| Compound | System | Theory | Remark | H dissociation energy to an interstitial site 1.4 Å into a-HfO2, EF at the Ge VBM (positive if bound) [eV] |
|---|---|---|---|---|
| V_O–H complex near the Ge(001)/HfO2 interface | located 0.4 Å into the amorphous HfO2 film from interface 1, the upper (001) germanium surface | HSE06 | one site in one model; includes a wider rearrangement of the stack; not checked against measurements | 0.47 |